Simulation summary

r²SCAN predicts that MgHg₃Zn₂S₂Se₄ in #1 has a directional harmonic mean hole mass ⟨1/mh*⟩⁻¹ of 0.215 m_0, a frequency of the highest optical mode at Γ in the computed cell of 332.0 cm-1 and a formation energy referenced to the Imm2 phases of Mg₂ZnSSe₂ and Hg₂ZnSSe₂ of 2.196 meV/atom. r²SCAN predicts that aluminum orthoniobate in #13 (remark: doubtful) has a directional harmonic mean hole mass ⟨1/mh*⟩⁻¹ of 2.019 m_0. rev-vdW-DF2 gives SrSnN₂ in #122 a directional harmonic mean hole mass ⟨1/mh*⟩⁻¹ of 0.687 m_0. r²SCAN+rVV10 predicts that KSnClI₂ in #11 has a directional harmonic mean hole mass ⟨1/mh*⟩⁻¹ of 0.659 m_0, a GH of 9.46 GPa, a VRH-averaged elastic modulus E of 23.91 GPa and a Poisson's ratio from the Hill-averaged bulk and shear moduli of 0.263. MGGAC gives ScTlGeF₆ in #149 a directional harmonic mean hole mass ⟨1/mh*⟩⁻¹ of 2.189 m_0. MVS gives Rb₄HCl₃ in #221 a directional harmonic mean hole mass ⟨1/mh*⟩⁻¹ of 2.083 m_0. GGA-PBEsol predicts that SrSiAs₂ in #122 has a directional harmonic mean hole mass ⟨1/mh*⟩⁻¹ of 0.230 m_0, a GH of 19.99 GPa, a VRH-averaged elastic modulus E of 52.81 GPa, an elastic stiffness constant C11 of 114.8 GPa and an elastic stiffness constant C12 of 48.27 GPa. r²SCAN predicts that LaInF₄ in #15 (remark: doubtful) has a directional harmonic mean hole mass ⟨1/mh*⟩⁻¹ of 1.363 m_0. GGA-PBEsol gives YScInN₃ in #156 (remark: doubtful) a directional harmonic mean hole mass ⟨1/mh*⟩⁻¹ of 0.411 m_0. GGA-PBEsol gives MgPb₂S₂Se in #71 a directional harmonic mean hole mass ⟨1/mh*⟩⁻¹ of 0.226 m_0. mBEEF gives CsSiO₆I in #149 (remark: doubtful) a directional harmonic mean hole mass ⟨1/mh*⟩⁻¹ of 3.431 m_0. optB88-vdW predicts that Li₂AgBiS₄ in #121 has a directional harmonic mean hole mass ⟨1/mh*⟩⁻¹ of 0.401 m_0. vdW-DF2 gives K₂HgSiSe₄ in #121 a directional harmonic mean hole mass ⟨1/mh*⟩⁻¹ of 1.388 m_0, a GH of 9.35 GPa, a VRH-averaged elastic modulus E of 24.53 GPa, an elastic stiffness constant C11 of 35.19 GPa and an elastic stiffness constant C12 of 14.39 GPa. LMBJ predicts that Cs₃RbNa₄Se₂Te₂ in #107 has a directional harmonic mean hole mass ⟨1/mh*⟩⁻¹ of 1.436 m_0. GGA-PBEsol gives LiHfRhGe in #216 (remark: doubtful: two programs disagree under PBEsol) a directional harmonic mean hole mass ⟨1/mh*⟩⁻¹ of 0.874 m_0. GGA-PBEsol gives SrPbTeO₆ in #149 a directional harmonic mean hole mass ⟨1/mh*⟩⁻¹ of 4.253 m_0, a GH of 38.64 GPa, a VRH-averaged elastic modulus E of 100.8 GPa, an elastic stiffness constant C11 of 186.6 GPa and an elastic stiffness constant C12 of 99.69 GPa. GGA-PBEsol gives Mg₂CdZnS₄ in #121 a directional harmonic mean hole mass ⟨1/mh*⟩⁻¹ of 0.484 m_0. r²SCAN gives Ta₅NbN₁₀ in #38 a directional harmonic mean hole mass ⟨1/mh*⟩⁻¹ of 0.555 m_0, a frequency of the highest optical mode at Γ in the computed cell of 888.4 cm-1 and a formation energy referenced to the Cmcm phases of Ta₃N₅ and Nb₃N₅ of 1.659 meV/atom. r²SCAN+D4 predicts that magnesium gallium oxide in #63 (remark: doubtful) has a directional harmonic mean hole mass ⟨1/mh*⟩⁻¹ of 1.546 m_0. r²SCAN predicts that ZnSc₂ZrN₄ in #82 has a directional harmonic mean hole mass ⟨1/mh*⟩⁻¹ of 1.983 m_0. GGA-PBEsol predicts that Li2YLuS4 in I-4m2 has a directional harmonic mean hole mass ⟨1/mh*⟩⁻¹ of 0.532 m_0, a GH of 40.80 GPa, a VRH-averaged elastic modulus E of 100.0 GPa, a frequency of the highest optical mode at Γ in the computed cell of 307.4 cm-1, a formation energy referenced to the I41/amd phases of LiLuS₂ and LiYS₂ of 2.162 meV/atom and a Poisson's ratio from the Hill-averaged bulk and shear moduli of 0.226. WC gives trirutile zinc tantalate a directional harmonic mean hole mass ⟨1/mh*⟩⁻¹ of 1.881 m_0. rev-vdW-DF2 gives AsSeI in P21/m (remark: doubtful) a directional harmonic mean hole mass ⟨1/mh*⟩⁻¹ of 0.692 m_0. TASK predicts that KNaIn₂I₃Br in #6 has a directional harmonic mean hole mass ⟨1/mh*⟩⁻¹ of 1.126 m_0. GGA-PBEsol gives CsIrTe₂ in #164 (remark: doubtful: two programs disagree under PBEsol) a directional harmonic mean hole mass ⟨1/mh*⟩⁻¹ of 1.114 m_0. WC predicts that Sr₄CaS₅ in #139 has a directional harmonic mean hole mass ⟨1/mh*⟩⁻¹ of 0.484 m_0. PBEsol+D3(BJ) predicts that AgInSnTeSe₃ in #1 has a directional harmonic mean hole mass ⟨1/mh*⟩⁻¹ of 0.212 m_0. HSE predicts that Zn₂SiSeS₃ in #1 (remark: doubtful) has a directional harmonic mean hole mass ⟨1/mh*⟩⁻¹ of 0.700 m_0. r²SCAN predicts that BaSr2La3N3O3 in Cm (remark: doubtful) has a directional harmonic mean hole mass ⟨1/mh*⟩⁻¹ of 1.275 m_0. GGA-PBEsol gives CdIn₄P₄Se in #160 a directional harmonic mean hole mass ⟨1/mh*⟩⁻¹ of 0.117 m_0. r²SCAN+D3(BJ) predicts that GeGaAsS in #156 has a directional harmonic mean hole mass ⟨1/mh*⟩⁻¹ of 0.358 m_0. PBEsol+D3(BJ) gives MgAs4O8 in P-1 (remark: doubtful) a directional harmonic mean hole mass ⟨1/mh*⟩⁻¹ of 1.538 m_0.